Computed values

crystal, symmetry, system, functional, remark, result
α-arsenic selenide, -, "Mo in an interstitial position (Moᵢ), chemical potentials referenced to the elemental phases", HSE06 hybrid DFT, a lower state may be missing; a hybrid suits this metal reservoir poorly; not checked against measurements, "defect formation energy at mid-gap 1.30 eV; energetically most favorable charge state, Fermi level halfway between VBM and CBM 0.00 e; formation energy E_f of the defect with charge +3 for a Fermi level at the top of the valence band -1.07 eV; formation energy E_f of the defect with charge +2 for a Fermi level at the top of the valence band -0.41 eV; formation energy E_f of the defect with charge 0 for a Fermi level at the top of the valence band 1.30 eV; formation energy E_f of the defect with charge -1 for a Fermi level at the top of the valence band 2.70 eV"
α-germanium monoselenide, -, "Ge-site Mg (MgGe), chemical potentials referenced to the elemental phases", HSE06 hybrid DFT, not checked against measurements, "defect formation energy at mid-gap -1.57 eV; energetically most favorable charge state, Fermi level halfway between VBM and CBM 0.00 e; formation energy E_f of the defect with charge 0 for a Fermi level at the top of the valence band -1.57 eV"
diamond-cubic Ge, Fd-3m, "Ti on Ge's site, with the pure elements as reservoirs", rev-vdW-DF2 with HSE06 band edges, an unsure finite-size correction; not checked against measurements, "defect formation energy at mid-gap 1.23 eV; energetically most favorable charge state, Fermi level halfway between VBM and CBM 0.00 e"
2H-MoTe2, P63/mmc, "Ru on Mo's site, with the pure elements as reservoirs", HSE06 hybrid DFT, a hybrid suits this metal reservoir poorly; not checked against measurements, "defect formation energy at mid-gap 0.79 eV; energetically most favorable charge state, Fermi level halfway between VBM and CBM 0.00 e; formation energy E_f of the defect with charge +1 for a Fermi level at the top of the valence band 0.38 eV; formation energy E_f of the defect with charge 0 for a Fermi level at the top of the valence band 0.79 eV"
α-gallium(III) oxide, -, "Ti in an interstitial position (Tiᵢ), chemical potentials referenced to the elemental phases", HSE06 hybrid DFT, a lower state may be missing; the guest may have taken a host atom's site; a hybrid suits this metal reservoir poorly; not checked against measurements, "defect formation energy at mid-gap -3.64 eV; energetically most favorable charge state, Fermi level halfway between VBM and CBM 4 e; formation energy E_f of the defect with charge +4 for a Fermi level at the top of the valence band -12.92 eV"
gallium(III) arsenide, -, "Ga-site Y (YGa), chemical potentials referenced to the elemental phases", HSE06 hybrid DFT, a hybrid suits this metal reservoir poorly; not checked against measurements, "defect formation energy at mid-gap -0.23 eV; energetically most favorable charge state, Fermi level halfway between VBM and CBM 0.00 e; formation energy E_f of the defect with charge 0 for a Fermi level at the top of the valence band -0.23 eV"
diamond cubic Si, Fd-3m, "As on Si's site, with the pure elements as reservoirs", HSE06 hybrid DFT, not checked against measurements, "defect formation energy at mid-gap 0.10 eV; energetically most favorable charge state, Fermi level halfway between VBM and CBM 1 e; formation energy E_f of the defect with charge +1 for a Fermi level at the top of the valence band -0.48 eV"
PZT 50/50, R3m, "O-site Cl (ClO), occupying the 9b position with 1 Ti and 1 Zr neighboring it at an average of 2.05 Å, atoms exchanged with the pure elemental phases", HSE06 hybrid DFT, not checked against measurements, "defect formation energy at mid-gap 2.04 eV; energetically most favorable charge state, Fermi level halfway between VBM and CBM 1 e; formation energy E_f of the defect with charge +1 for a Fermi level at the top of the valence band 0.07 eV"